{"compound": "zinc-blende AlP", "space_group": "F-43m", "system": "Ga on Al's site, neutral, 1e20 defects/cm³", "method": "HSE06 (partly with r²SCAN force constants) + T-matrix and Boltzmann transport", "remark": "the same calculation in r2SCAN missed its lab check", "suppression of the phonon thermal conductivity at room temperature [%]": 41, "excess thermal resistivity at room temperature [m K/kW]": 6.5}
{"compound": "rhombohedral GaInO4Zn", "space_group": "#160", "system": "erbium substitutional on zinc, ordered cell, q = +1, no phonon-electron scattering, n_def = 1e20 cm⁻³, isotropic average", "method": "PBEsol (partly with r²SCAN force constants) + T-matrix and Boltzmann transport", "remark": "the same calculation in r2SCAN missed its lab check on dopants that give free carriers; the defect's scattering is probably a little low; the real, disordered material conducts heat much less well; probably a little high, from the phonon mesh", "suppression of the phonon thermal conductivity at room temperature [%]": 26, "excess thermal resistivity at room temperature [m K/kW]": 15}
{"compound": "cubic BN", "system": "germanium substitutional on boron, q = +1, defect density 1×10²⁰ cm⁻³, without phonon-carrier scattering", "method": "HSE06 (partly with r²SCAN force constants) + T-matrix and Boltzmann transport", "remark": "the same calculation in r2SCAN missed its lab check on dopants that give free carriers; the defect's scattering is probably a little low; from a small supercell, whose images affect the defect strongly", "suppression of the phonon thermal conductivity at room temperature [%]": 59, "excess thermal resistivity at room temperature [m K/kW]": 1.6}
{"compound": "zinc-blende AsGa", "system": "niobium substitutional on gallium, neutral charge state, spin moment 2 μ_B, defect density 1×10²⁰ cm⁻³", "method": "r²SCAN + T-matrix and Boltzmann transport", "remark": "this method missed its lab check; leaves out scattering by the defect's spin or reorientation", "suppression of the phonon thermal conductivity at room temperature [%]": 26, "excess thermal resistivity at room temperature [m K/kW]": 8.4}